Calculated properties

- tetragonal MoB, (001) surface: r2SCAN meta-GGA work function 4.59 eV
- LaOs2B2 (space group Fddd), (131) surface: r2SCAN+rVV10 work function 3.70 eV
- SmRu2Si2 (space group P4/nmm, no. 129), (101) surface: r2SCAN meta-GGA work function 3.54 eV
- CaPd2Ga2 (space group I4/mmm, no. 139), (001) surface: DFT (PBEsol) work function 2.79 eV